1. SSe2 (P21), Sb_Se center (site 2 of 2), 1 in 24: mBEEF (remark: doubtful: it includes the strain energy of another functional's geometry) substitution energy 0.4 eV
2. Bi2Cs4CuK (R-3m): PET-OMat-S (machine-learned potential) shear modulus (Hill average) 3.38 GPa, Young's modulus (Hill average) 9.17 GPa, elastic constant C11 18.74 GPa, elastic constant C12 9.74 GPa, elastic constant C13 2.52 GPa, elastic constant C33 29.35 GPa
3. Hf3Si2 (P4/mbm), In substituting for Si, 1 in 12: DFT (LDA) (remark: doubtful: it includes the strain energy of another functional's geometry) substitution energy 2.1 eV
4. Al5Co2PtRu2 (P4mm), V_Al^{0} center (site 1 of 5), 40-atom cell, from the pure elements: BEEF-vdW (remark: doubtful: it includes the strain energy of another functional's geometry) formation energy 2.2 eV
5. CaCrF5 (C2/m), Mn_Cr center (site 1 of 2), 1 in 4: DFT (r2SCAN) (remark: doubtful: two programs disagree under PBEsol) substitution energy 0.9 eV
6. In3AlGaP2As3 (Pm): SCAN (remark: doubtful: it includes the strain energy of another functional's geometry) energy of mixing from In3Ga2P2As3 and In3Al2P2As3 in the R3m structure 0.649 meV/atom
7. Bi4Cd4Sc3Zr (I-42m): vdW-DF-cx (remark: doubtful: it includes the strain energy of another functional's geometry) formation energy -0.3 eV/atom
8. As2MnSc6, thin (10-10)-oriented layer, about 12 Å thick (on the ordered crystal's own axes): DFT-PBEsol work function 3.1 eV
9. As2Fe3PTi3 (P-6): hybrid DFT (HSE06) (remark: doubtful: it includes the strain energy of another functional's geometry) formation energy -0.4 eV/atom
10. Au3Cu (Pm-3m), (311) surface, 7.2 Å film: DFT-PBEsol surface energy 1.3 J/m2
11. Sn2HfSiO6 (R3), sheet, 1 layer: optB88-vdW ionization energy 5.6 eV
12. In4PAs3 (R-3m), (10-10) surface, 3.4 Å film: DFT (LDA) work function 4.6 eV